formula  space group  functional  result  measured
YCu5Sn  Pnma  r²SCAN  formation energy -0.27 eV/atom  -
NaAgTe  Pnma  DD-RSH-CAM with spin-orbit coupling  calculated band gap 1.35 eV  -
YZnGe  P-6m2, hexagonal  isotropic Eliashberg theory in PBEsol  T_c (isotropic Migdal–Eliashberg) 1.5 K  -
Hf4Sn3B4  P-6m2  r²SCAN  theoretical density 10.74 g/cm³; atomization energy per atom 6.15 eV/atom; Fermi-level density of states 0.15 per eV per atom  -
Si2TeSe3  C2  at 0 K, r²SCAN  maximum r_ij^S 5.41 pm/V; clamped Pockels figure of merit n³r maximised over direction 86.1 pm/V; maximum clamped n³r/ε (ε along the applied field) 10.05 pm/V  -
HfCu2  I4/mmm  r²SCAN  volume per atom 14.8 Å^3/atom  -
NaZn3ScS5  R3m  r²SCAN  total magnetic moment per atom 0.00 μ_B/atom  -
TlAlTeO6  P312, trigonal  HSE  calculated E_g^dir 3.02 eV; theoretical density 7.28 g/cm³  -
iridium(III) sulfide  Pbcn, orthorhombic  r²SCAN  mean refractive index change per unit pressure -6.44 10⁻³ per GPa; maximum stress-optic constant C 29.44 per TPa; maximum acousto-optical figure of merit n⁶p²/(ρv³) for longitudinal sound waves 55.77 10⁻¹⁵ s³/kg; max. Brillouin FOM (n⁷p²/ρv) 756.8 10⁻⁹ m² s/kg  -
Ca4Pt7Ge6  Im-3m, cubic  a learned potential, Reuss's bound at 300 K, on a structure that the potential relaxed and DFT didn't  Reuss bulk modulus at room temperature from a machine-learning interatomic potential 115.2 GPa  -
NaBP2O7  Pcca  r²SCAN  calculated band gap 6.68 eV  -
TaO2(ClO2)  P321, trigonal  r²SCAN+rVV10  volume per atom 16.6 Å^3/atom  -
Ho2CoGe6  Amm2, orthorhombic  r²SCAN  theoretical density 8.06 g/cm³; signed distance to the hull of all other phases (positive above) 36 meV per atom; Fermi-level density of states 0.41 per eV per atom  -
double perovskite Cs2AgAsCl6  Fm-3m  r²SCAN  formation energy -1.43 eV/atom  -
niobium dioxyfluoride  P4/mmm, tetragonal  HSE  calculated E_g^dir 3.46 eV  NbO2F (ReO3 type, Pm-3m): optical gap = 3.1 eV (diffuse reflectance)
Li8Ca3MgF16  P4/nmm, tetragonal  Slack's formula on r²SCAN's elastic constants  κ_lat at room temperature from Slack's equation 2.5 W m-1 K-1  -